formula & symmetry & case & functional & remark & result \\
\hline
RbKSn2Bi2 & P3m1 & Sb substituting for Bi (site 2 of 2), 1 in 8 & HISS & - & calculated largest energy gap near the Fermi level 0.350 eV; calculated highest occupied to lowest unoccupied eigenvalue gap 0.350 eV \\
IrNi$_{5}$ & C2/m, monoclinic & - & r2SCAN meta-GGA & - & cell parameter a 7.962 angstrom; b-axis lattice constant 3.569 angstrom; lattice constant c 5.030 angstrom \\
SrGaTaO$_{5}$ (110) surface & C2/c, monoclinic & 10.4 Å thick layer & DFT (PBEsol) & - & electron affinity χ 2.35 eV \\
Zr$_{6}$FeSb$_{2}$ & P31m, trigonal & point defect Hf$_\text{Zr}$ (14-fold site), on 1 of 18 sublattice sites & MS-PBEl & doubtful: it includes the strain energy of another functional's geometry & ΔE$_{sub}$ 0.03 eV \\
Hf$_{3}$Pt$_{2}$NiAl$_{3}$ & P-62m, hexagonal & - & optPBE-vdW & - & DOS near E$_{F}$ (about ±0.2 eV) 0.295 states/eV per atom \\
2H-AgNiO$_{2}$ & P6$_{3}$/mmc, hexagonal & neutral point defect F$_\text{i}$, 32-atom host supercell & r2SCAN meta-GGA & - & net spin magnetisation per cell 9 Bohr magnetons \\
Ru$_{2}$Rh$_{3}$CoAl$_{6}$ & I4/mmm, tetragonal & neutral point defect Co$_\text{Rh}$ (site 1 of 2), 24-atom supercell, referenced to the pure elements & DFT (PBEsol) & - & E$_{f}$ 1.10 eV \\
ordered Ba$_{2}$AuAs$_{0.5}$P$_{0.5}$ & P2/m, monoclinic & point defect Si$_\text{P}$, on 1 of 4 sublattice sites & DFT (PBEsol) & - & net spin magnetisation per cell 1 Bohr magnetons; largest local magnetic moment (spin contribution) 0.568 Bohr magnetons \\
IrNi2Sb6 & P-31m & (10-10) surface, 11.5 Å film & r2SCAN+rVV10 & - & work function 4.68 eV \\
Sr$_{4}$Zn & Pm-3m, cubic & point defect Ga$_\text{Zn}$, on 1 of 8 sublattice sites & DFT (PBEsol) & - & ΔE$_{sub}$ -0.41 eV \\
ordered Sn$_{0.5}$Ge$_{1.5}$C (11-20) surface & P3m1, trigonal & 7.2 Å thick layer & r2SCAN meta-GGA & - & average nearest-neighbour interatomic distance 1.966 angstrom; slab thickness d between the centres of the outermost atoms 6.707 angstrom; smallest interatomic separation 1.852 angstrom \\
Sr4Li4Cu3AgO8 & Pm & - & SevenNet-0 (machine-learned potential) & - & E$_{form}$ -1.68 eV atom⁻¹ \\
Sr2Rh3PdGe4 & P-4m2 & neutral Rh vacancy (5-fold site), 30-atom cell & HSE06 hybrid DFT & - & DOS near E$_{F}$ (about ±0.4 eV) 0.480 states/eV per atom \\
IrPS$_{3}$Se & C2/m, monoclinic & ultrathin sheet, 1L & rVV10 & - & E$_{vac}$ − E$_{VBM}$ 5.80 eV \\
KAgC$_{2}$ (110) surface & P4/mmm, tetragonal & 12.0 Å thick layer & r2SCAN meta-GGA & - & E$_{vac}$ − E$_{VBM}$ 5.30 eV \\
CsKS (100) surface & P4/nmm, tetragonal & 15.1 Å thick layer & DFT (PBEsol) & - & surface energy per unit area 0.24 J m-2 \\
CsYCdBr6 & P312 & (11-20) surface, 14.3 Å film & DFT (PBEsol) & - & E$_{vac}$ − E$_{VBM}$ 6.83 eV \\
Au$_{3}$Sb$_{2}$ (11-20) surface & R-3m, rhombohedral & 7.9 Å thick layer & rev-vdW-DF2 & - & work function 4.95 eV \\
InSnSb & R3m, rhombohedral & - & DFT-LDA & doubtful: it includes the strain energy of another functional's geometry & E$_{form}$ 0.01 eV atom⁻¹ \\
CoIn$_{2}$ (101) surface & I4/mcm, tetragonal & 6.3 Å thick layer & r2SCAN meta-GGA & - & calculated band gap E$_{g}$ 0.00 eV \\
TaPO$_{5}$ & P4/nmm, tetragonal & - & r2SCAN meta-GGA & - & modulus of rigidity (Hill average) 76.32 GPa; polycrystalline Young's modulus (Hill) 195.7 GPa; elastic stiffness c11 378.1 GPa; elastic stiffness c12 61.15 GPa; elastic stiffness c13 82.26 GPa; elastic stiffness c33 193.7 GPa \\
L21 MgNi$_{2}$Sb (110) surface & - & 4.3 Å thick layer & DFT-LDA & - & work function 3.84 eV \\
Cu4Zn3 & R-3 & Al substituting for Zn, 16.7% Al & DFT (PBEsol) & - & DOS near E$_{F}$ (about ±0.4 eV) 0.253 states/eV per atom \\
Pt$_{2}$PdNi$_{6}$ (100) surface & P4$_{2}$/mnm, tetragonal & 11.5 Å thick layer & optPBE-vdW & - & calculated band gap E$_{g}$ 0.00 eV \\
TaW6Mo & P4/mmm & Hf substituting for Ta, 1 in 4 & r2SCAN meta-GGA & - & cell parameter a 4.501 angstrom; lattice constant c 6.374 angstrom; ⟨d⟩ from the doped site to its 8 NNs 2.790 angstrom; relative change in volume per atom 0.378 % \\
GaAl2N3 & P4/nmm & neutral Al-on-Ga antisite, 48-atom cell, from the pure elements & HSE06 hybrid DFT & doubtful: it includes the strain energy of another functional's geometry & E$_{f}$ -2.56 eV \\
Y$_{2}$BiO$_{2}$ & I4/mmm, tetragonal & point defect Hf$_\text{Bi}$, on 1 of 5 sublattice sites & OFR2 & - & DOS near E$_{F}$ (about ±0.4 eV) 0.203 states/eV per atom \\
ordered InTe$_{0.375}$Se$_{0.5}$S$_{0.125}$ & Pm, monoclinic & - & r2SCAN+D3(BJ) & - & calculated largest energy gap near the Fermi level 0.775 eV; calculated highest occupied to lowest unoccupied eigenvalue gap 0.775 eV \\
InRhF$_{6}$ & C2/m, monoclinic & neutral point defect V$_\text{F}$ (site 2 of 2), 32-atom host supercell & HSE06+D3(BJ) & - & calculated largest energy gap near the Fermi level 2.740 eV; calculated highest occupied to lowest unoccupied eigenvalue gap 2.740 eV; net spin magnetisation per cell 1 Bohr magnetons; largest local magnetic moment (spin contribution) 0.705 Bohr magnetons \\
Na$_{2}$SrCoO$_{4}$ (100) surface & I-4, tetragonal & 14.2 Å thick layer & HISS & - & calculated band gap E$_{g}$ 3.04 eV \\
Sr$_{2}$Ru$_{2}$As$_{2}$N & C2/m, monoclinic & point defect P$_\text{As}$, on 1 of 8 sublattice sites & r2SCAN+SOC & - & DOS near E$_{F}$ (about ±0.4 eV) 0.472 states/eV per atom \\
Ni$_{2}$Cu$_{3}$Al$_{3}$ & P-62m, hexagonal & point defect In$_\text{Al}$, on 1 of 9 sublattice sites & SevenNet-0 (machine-learned potential) & - & ΔE$_{sub}$ 1.15 eV \\